An In atom (bonded to 5 O and 1 H; to 5 O without the defect; 2.04 Å from the defect) at interstitial H (charge -1; as H on metal; nearest metals In at 1.9 Å, In at 2.0 Å, Ga at 2.7 Å, Ga at 2.8 Å and Zn at 3.0 Å) in InGaZnO4 quenched into the amorphous state at 3 K ps⁻¹ was studied in DFT (r2SCAN) (remark: not checked against measurements; a learned potential made the glass; usually not the lowest form at this charge; without the cell's charged background, about 0.2 eV higher per unit of positive charge; with the core hole its sign may differ), where its initial-state ΔBE(In 1s) vs. the In mean in the defect-free film equals 0.17 eV and its ΔEB(In 1s, initial state) with respect to the same site in the defect-free cell equals 0.04 eV.